DFT results

Calculations on Y2IrPdGa4 in Amm2 with DFT (r2SCAN) yield an intraband plasma frequency of 4.24 eV, a root-mean-square Fermi velocity of 5.15 ×10⁵ m/s, a product of resistivity and mean free path of 14.9 ×10⁻¹⁶ Ω m², a minimum plasma energy ħω_p of 3.47 eV, a largest principal value of ωp of 5.02 eV and a resistivity scaling figure of merit ρλ for the best axis of 10.6 ×10⁻¹⁶ Ω m². With DFT (r2SCAN), we obtain for the 119Sn Mössbauer spectrum of ZrNiAl-type AgErSn a mean isomer shift δ with respect to CaSnO3 or SnO2 of 1.71 mm/s. Calculations on orthorhombic CoNbPd in Cmcm, #63 with DFT (r2SCAN) yield an intraband plasma frequency of 3.46 eV, a root-mean-square Fermi velocity of 3.42 ×10⁵ m/s, a product of resistivity and mean free path of 15.0 ×10⁻¹⁶ Ω m², a minimum plasma energy ħω_p of 3.08 eV, a largest principal value of ωp of 3.69 eV and a resistivity scaling figure of merit ρλ for the best axis of 13.7 ×10⁻¹⁶ Ω m². With DFT (r2SCAN), we obtain for hexagonal CuPSn in P-6m2, #187 a phosphorus 3p band centre (filled states only, Fermi level at zero) of -3.66 eV.